gas-phase reaction GeCl2(NMe3) → GeCl2 + NMe3
functional: ωB97M(2)//PBE0-D3(BJ)
remark: not checked against measurements
bond dissociation enthalpy, ΔH_298: 115.1 kJ mol⁻¹

bond scission in adsorbed AlH₂(N(CH₃)₃) yielding the adsorbates AlH₂ and N(CH₃)₃ on the Rh(111) facet
functional: harmonic transition-state theory on r²SCAN+rVV10//rev-vdW-DF2
remark: the same calculation in rev-vdW-DF2 missed its lab check on barriers; the slab's lower magnetic state isn't used
lg(k_fwd/s⁻¹) at 200 °C: -0.5
lg(k_fwd/s⁻¹) at 300 °C: 2.0
lg(k_fwd/s⁻¹) at 400 °C: 3.7

amorphous In-Ga-Zn oxide (In:Ga:Zn = 3:1:1), O atom (bonded to 1 In, 1 Ga and 2 Zn; 2.57 Å from the defect) at an O vacancy holding one H (charge -1; as H on metal; the missing O was bonded to 2 In and 1 Zn; nearest metals In at 1.6 Å, In at 2.1 Å, In at 2.2 Å, Zn at 2.6 Å and Zn at 3.1 Å)
functional: LAK on r²SCAN geometries
remark: such values missed their lab check; a learned potential made the glass; it may ionize in a larger cell; metals trap two of the electrons, and in HSE06 such forms are almost never as stable as charge +1
NQCC C_Q for ¹⁷O: -3.20 MHz

monoclinic hafnia (space group P2₁/c), In at the Hf position neighboring a vacant O site, charge +1, on the O site with 3 Hf at 2.04 to 2.14 Å, atom: In with 6 O at 2.09 to 2.27 Å, part of the defect
functional: HSE06 ΔSCF on r²SCAN geometries
remark: such values missed their lab check, which had only other elements
In 3d XPS chemical shift vs. In on the Hf site (q = -1): 0.87 eV

a-In–Ga–Zn–O with cation ratio In:Ga:Zn = 1:2:1, In atom (with a share of the trapped electrons; neighbours O at 2.16, 2.34, 2.40 and 2.64 Å; nearest metal Ga at 2.94 Å; 2.52 Å from the defect) at an O vacancy holding one H (charge -1; as H on metal; the missing O was bonded to 1 In and 2 Ga; nearest metals Ga at 1.9 Å, In at 2.5 Å, Ga at 2.7 Å, In at 3.0 Å and In at 3.6 Å)
functional: HSE06 ΔSCF on r²SCAN geometries
remark: not checked against measurements; a learned potential made the glass; metals trap two of the electrons, and in HSE06 such forms are almost never as stable as charge +1; includes a lasting rearrangement of the glass; without the cell's charged background, about 0.2 eV higher per unit of positive charge
In 3d XPS binding energy shift vs. the mean over In atoms in the defect-free film: -0.77 eV

single adsorbed iridium atom on (110)-oriented tungsten strained 1.5% in biaxial tension
functional: DFT-PBEsol
remark: the same calculation in r2SCAN+rVV10 missed its lab check on metal adatoms
adatom binding energy relative to the free atom (negative = bound): -8.572 eV

AlH₃(N(CH₃)₃)* → AlH₂(N(CH₃)₃)* + H* on Al-terminated Al₃Ta(110)
functional: harmonic transition-state theory on optB88-vdW//rev-vdW-DF2
remark: the same calculation in rev-vdW-DF2 missed its lab check on barriers; the saddle is mainly another motion than the bond's breaking
lg(k_fwd/s⁻¹) at 200 °C: 9.6
lg(k_fwd/s⁻¹) at 300 °C: 10.3
lg(k_fwd/s⁻¹) at 400 °C: 10.8
log₁₀ of the surface reaction probability per collision from the gas phase at 300 °C: 0.0

Ir (space group Fm-3m), free-standing 1.68 nm diameter [100] nanowire, 60 atoms per repeat
functional: PBEsol on rescaled r²SCAN geometries
g(EF), electronic density of states per atom at the Fermi level: 0.830 states/(eV atom)

the gas-phase reaction AlH2(OH) → AlH2 + OH
functional: a collision-limit estimate on r²SCAN-D4//PBE0-D3(BJ)
remark: not checked against measurements
common logarithm of an upper bound on the high-pressure-limit rate constant in s⁻¹ at 200 °C: -40.1
common logarithm of an upper bound on the high-pressure-limit rate constant in s⁻¹ at 300 °C: -30.1
common logarithm of an upper bound on the high-pressure-limit rate constant in s⁻¹ at 400 °C: -23.0

wurtzite aluminum nitride, interstitial Ca diffusion, path: the lowest for long-range travel within one plane, charge +2
functional: DFT (r2SCAN)
remark: a rival form or path lies close; not checked against measurements
activation energy for migration under hydrostatic strain, volume change -1.5%: 0.710 eV
activation energy for migration under hydrostatic strain, volume change +1.5%: 0.748 eV
activation energy for migration under -2% biaxial strain in the (001) plane: 0.397 eV
activation energy for migration under +2% biaxial strain in the (001) plane: 1.086 eV
activation energy for migration in the most favorable orientation, uniaxially stressed along [100] to -1% strain: 0.669 eV
activation energy for migration in the most favorable orientation, uniaxially stressed along [100] to +1% strain: 0.800 eV

the reaction SiClI3* → SiClI2* + I* on Si-terminated TaSi2(10-12)
functional: harmonic transition-state theory on r²SCAN+rVV10//rev-vdW-DF2
remark: the same calculation in rev-vdW-DF2 missed its lab check on barriers
lg(k_fwd/s⁻¹) at 200 °C: 10.3
lg(k_fwd/s⁻¹) at 300 °C: 10.7
lg(k_fwd/s⁻¹) at 400 °C: 11.0
log₁₀ of the surface reaction probability per collision from the gas phase at 300 °C: -0.9

CH₂CH(ads) → C₂H₂(ads) + H(ads) on Si-terminated RhSi(011) (MnP type, axes b < a < c)
functional: r²SCAN+rVV10//rev-vdW-DF2
remark: the same calculation in rev-vdW-DF2 missed its lab check
reaction barrier measured from the adsorbed reactant: 1.10 eV

NiSi (space group Pnma), W on Si's site
functional: RPBE
remark: not checked against measurements
formation energy relative to the most stable W site in the extreme Ni-rich limit, where a native defect has zero formation energy: 0.09 eV
formation energy relative to the most stable W site in the extreme Si-rich limit, where a native defect has zero formation energy: 3.83 eV
defect formation energy relative to the lowest-energy W site, with chemical potentials halfway between their extremes: 1.96 eV

Al substituting for Cu at the asymmetric 37° grain boundary (-4 -3 5)/(-1 0 1) in θ-CuAl2, lowest arrangement found, 6.94 antisite atoms per nm²
functional: r²SCAN + Landauer transport
remark: this method missed its lab check on pure metals' clean boundaries; includes any change in the boundary's own structure; a lower structure may exist
additional specific resistance due to the solute: 0.002 fΩ m²

α-cristobalite SiO₂(101) surface with 4.9 NH₂/nm², band of the twist of CH2 bonded to C and N (3 modes per cell) at the reacting site after the step N-H* + Hf(NEtMe)4 → N-Hf(NEtMe)3* + HNEtMe, 1.6 nm² surface cell
functional: rev-vdW-DF2
remark: not checked against measurements; one of several forms of this termination; the product may have lower forms
absolute IR intensity A per cell (E-field perpendicular to the surface): 15 km/mol

a free-standing (100) film of 3 cation layers cut from tetragonal (P42/nmc) Hf0.5Zr0.5O2, indexed on a 3.6 × 3.6 × 5.2 Å cell, Hf and Zr in alternate planes, bare
functional: r²SCAN+rVV10
remark: not checked against measurements
polymorph energy of the bulk from which the slab was cut, measured from the monoclinic (P21/c) bulk: 94.5 meV per cation

the reaction Si3H8* + Cl* → SiH3SiH2SiH2* + HCl* on Si-terminated Mo3Si(110)
functional: rev-vdW-DF2
remark: not checked against measurements; an adsorbate has partly split
ΔE of reaction with adsorbates at infinite separation: 0.81 eV

amorphous InGaZnO₄ generated with a cooling rate of 3 K/ps, Ga atom (neighbours O at 1.87, 1.90, 1.96, 1.96 and 2.02 Å; nearest metal In at 2.95 Å; 4.26 Å from the defect) at interstitial H (charge 0; as H on metal; nearest metals Zn at 1.8 Å, Ga at 2.7 Å, Zn at 2.8 Å, Ga at 3.1 Å and Ga at 3.2 Å)
functional: HSE06 on r²SCAN geometries
remark: a learned potential made the glass; this method's Ga and In couplings were 30 to 70% too small in two measured radicals; the isotropic part lacks core polarization; this form is never the stable one in HSE06
Fermi contact term of the ⁶⁹Ga nucleus: 6.3 MHz
principal ⁶⁹Ga hyperfine coupling constant of smallest magnitude: 4.0 MHz
gallium-69 principal hyperfine parameter A of intermediate magnitude: 4.1 MHz
largest-magnitude principal value of the ⁶⁹Ga hyperfine tensor: 10.6 MHz

the reaction Mo(C2H4)Br3* → MoBr3* + C2H4* on Mo(110)
functional: harmonic transition-state theory on optB88-vdW//rev-vdW-DF2
remark: the same calculation in rev-vdW-DF2 missed its lab check on barriers; a lower path, on which other bonds change too, may exist; a reactant or product has no intact minimum; further bonds break past the saddle
lg(k_fwd/s⁻¹) at 200 °C: 3.4
lg(k_fwd/s⁻¹) at 300 °C: 4.9
lg(k_fwd/s⁻¹) at 400 °C: 6.0

first transition state in the aqueous cleavage of the B-O bond of B(OH)2-OSi(OH)3 (a cluster model of borosilicate glass) by water (helped by HF), 3 further explicit waters, etchant at 1 mol/L, associative path; at this point: B-O forms
functional: B3LYP-D4/C-PCM
B-O bond distance (bond to the leaving group): 1.399 angstrom
absolute value of the imaginary frequency: 227 cm⁻¹
length of the forming B–O bond: 1.948 angstrom
angle between the incoming and leaving groups at the reaction center: 99 deg

gaseous GeMe2(iPr), name: isopropyldimethylgermanium
functional: binary-encounter-Bethe (BEB) theory on Hartree-Fock orbitals with an ωB97M-V threshold
remark: not checked against measurements
electron collisional ionisation rate coefficient in a Maxwellian plasma with kT_e = 2 eV: 8.3e-16 m³/s
electron collisional ionisation rate coefficient in a Maxwellian plasma with kT_e = 3 eV: 4.8e-15 m³/s
electron collisional ionisation rate coefficient in a Maxwellian plasma with kT_e = 5 eV: 2.7e-14 m³/s
electron collisional ionisation rate coefficient in a Maxwellian plasma with kT_e = 10 eV: 1.3e-13 m³/s

amorphous Ga-Zn oxide (Ga:Zn = 1:1), Ga atom (bonded to 4 O; 3.74 Å from the defect) at an O vacancy (charge 0; the missing O was bonded to 2 Ga and 1 Zn; nearest metals Zn at 1.6 Å, Ga at 1.6 Å, Ga at 2.7 Å, Zn at 3.7 Å and Ga at 3.7 Å)
functional: LAK on r²SCAN geometries
remark: such values missed their lab check; a learned potential made the glass
⁷¹Ga quadrupole coupling constant (C_Q): -15.7 MHz

NbRh (space group Pmma)
functional: DFT (r2SCAN)
remark: not checked against measurements; the lattice has imaginary phonons at 295 K in one or more functionals
ρλ along the a axis at constant λ: 11.6 ×10⁻¹⁶ Ω m²
b-axis ρ₀λ figure of merit in the constant-mean-free-path approximation: 6.64 ×10⁻¹⁶ Ω m²
c-axis ρ₀λ figure of merit in the constant-mean-free-path approximation: 7.56 ×10⁻¹⁶ Ω m²
direction-averaged ρ₀λ product (constant mean free path approximation): 8.13 ×10⁻¹⁶ Ω m²

amorphous Si₃N₄ with 4.3×10¹⁴ cm⁻² NH₂ and 4.3×10¹⁴ cm⁻² NH, reaction [C2H3O2]* + Mo(CO)6 → [C2H3O2]Mo(CO)5* + CO at a full inhibitor layer of acetic acid (bound by AcOH + NH2* → C2H3O2* + NH3; 4.3 per nm²), less one molecule per cell,, supercell area 1.16 nm², p_gas = 10 Pa
functional: transition-state theory on ωB97M-V//r²SCAN+rVV10
remark: not checked against measurements; its edge-sharing tetrahedra may be unusually reactive; one patch of a glass that a learned potential made; the slab has a lower form; with estimated vibrations
log10 of net reaction events per site per second at 150 °C, disregarding competing reactions: -7.1
log10 of net reaction events per site per second at 250 °C, disregarding competing reactions: -5.7
log10 of net reaction events per site per second at 350 °C, disregarding competing reactions: -4.7